CsTlGe$_2$Te$_4$ [P2$_1$/c] by r2SCAN+rVV10 => V/N 38 Å3/atom
WMo2Sb4AsTe2 [I4/mmm] by r2SCAN+rVV10 => computed minimum direct energy gap 1.01 eV
zinc blende ruthenium carbide by DFT-r2SCAN => dominant Raman peak position (shifts > 50 cm⁻¹) 583 cm⁻¹, scattering efficiency S of the strongest band at Raman shifts above 50 cm⁻¹ 1559.9 10⁻⁹ per cm and steradian, total Raman scattering efficiency above 50 cm⁻¹ (excluding LO modes) 1559.9 10⁻⁹ per cm and steradian, strongest-peak-to-total Raman area ratio A$_{peak}$/A$_{total}$ 100 %, maximum phonon frequency ω$_{max}$ at the Gamma point (no NAC) 583 cm⁻¹
CsIr5S8 [C2/m], temperature: 600, bands: hse06, carriers: holes, doping: 19 by strained cells' stresses (r2SCAN) => longitudinal modulus M passed to AMSET 140 GPa